First-principles data

IrO$_2$ [P4$_2$/mnm], Mg dissolved, chemical potentials bounded by the elemental phases or spontaneous vacancy formation, competing compounds not considered
functional: optB86b-vdW on r2SCAN geometries
remark: not checked against measurements; this route is in doubt
equilibrium activation energy of diffusion as an interstitial, from its most stable site (Ir-rich): 3.69 eV
equilibrium activation energy of diffusion as an interstitial, from its most stable site (O-rich): 6.52 eV

amorphous indium-gallium oxide (2:1 In:Ga), In atom (bonded to 6 O; to 7 O without the defect; 2.47 Å from the defect) at an O vacancy (charge +2; the missing O was bonded to 4 In; nearest metals In at 2.2 Å, In at 2.3 Å, In at 2.3 Å, In at 2.5 Å and In at 3.6 Å)
functional: HSE06 on r2SCAN geometries
remark: such values missed their lab check, which had only other elements; a learned potential made the glass
quadrupole coupling C_Q of ¹¹⁵In: -168 MHz

monoclinic As2Se3 [P21/c], Nb on As's site, on the 4e site with 3 Se neighbours at a mean 2.43 Å
functional: G0W0 from r2SCAN + r2SCAN+rVV10 relaxation energies
remark: less sure for a partly filled d or f shell; a charge may not be stable; not converged with the cell's size; not checked against measurements
transition level above valence band (-1/-2): 1.58 eV

gaseous Ti(OtBu), name: (tert-butoxo)titanium
functional: G0W0@ωB97X-D3(BJ)//ωB97X-D3(BJ)
remark: not checked against measurements; a ground state's spin is unsure
binding energy of occupied level 13 (counted from the highest, with levels of like energy grouped): 24.8 eV
binding energy of occupied level 14 (counted from the highest, with levels of like energy grouped): 30.0 eV